Computed values

[PBE0-D3(BJ)//ωB97X-D3(BJ)] gas-phase dissociative electron attachment e⁻ + SnMe(vinyl) → SnMe⁻ + C2H3 (remark: not checked against measurements): thermodynamic threshold (T = 0 K) = 1.77 eV
[ωB97M-V//ωB97X-D3(BJ)] gas-phase dissociative ionization e⁻ + TiCpMe2 → TiMe2 + Cp⁺ + 2 e⁻ (remark: not checked against measurements; unsure, as CCSD(T) disagrees): thermodynamic threshold (T = 0 K) = 12.42 eV
[B2GP-PLYP-D3(BJ)//ωB97X-D3(BJ)] TaF2Cl2⁻ formation by electron attachment to gas-phase TaF2Cl3 with loss of a neutral chlorine atom (remark: not checked against measurements): thermodynamic threshold (T = 0 K) = 2.12 eV
[B2GP-PLYP-D3(BJ)//ωB97X-D3(BJ)] gas-phase dissociative ionization e⁻ + TeMe(vinyl) → TeMe + C2H3⁺ + 2 e⁻ (remark: not checked against measurements): thermodynamic threshold (T = 0 K) = 11.20 eV
[B2GP-PLYP-D3(BJ)//ωB97X-D3(BJ)] electron-induced loss of a singly charged hydrogen cation from gas-phase ZnHCl leaving neutral ZnCl and 2 free electrons (remark: not checked against measurements): thermodynamic threshold (T = 0 K) = 16.86 eV
[CCSD(T)//ωB97X-D3(BJ)] the gas-phase dissociative ionization e⁻ + MeCp → C5H4⁺ (SMILES [C]1C=CC=C1) + CH3 + 2 e⁻, parent molecule: methylcyclopentadienyl radical (remark: not checked against measurements): thermodynamic threshold (T = 0 K) = 13.10 eV
[ωB97M-V//ωB97X-D3(BJ)] GeH2⁻ formation by electron attachment to gas-phase Ge(O)H2 with loss of a neutral oxygen atom (remark: not checked against measurements): thermodynamic threshold (T = 0 K) = 3.39 eV
[r2SCAN-D4//ωB97X-D3(BJ)] gas-phase dissociative ionization e⁻ + Ir(C4H6) → Ir⁺ + 1,3-C4H6 + 2 e⁻, ligand: butadiene (remark: not checked against measurements; includes a large, rough spin-orbit shift; a ground state's spin is unsure): thermodynamic threshold (T = 0 K) = 11.36 eV